DFT results

1. second transition state in the aqueous cleavage of the Sn-O bond of Sn(OH)3-OZn(OH)(H2O)2 (a cluster model of an oxide of In, Ga, Zn or Sn, such as IGZO or ITO) by HCl, 3 further explicit waters, etchant at 1 mol/L, its parts already together, a path on which the metal first binds the new group; at this point: Sn-O breaks: B3LYP-D4/C-PCM Sn–O distance to the leaving group 3.028 Å, absolute value of the imaginary frequency 122 cm⁻¹
2. gaseous Sn(OEt)⁺, singlet, cation of: ethoxotin: ωB97X-D3(BJ) Sn–O distance 1.854 Å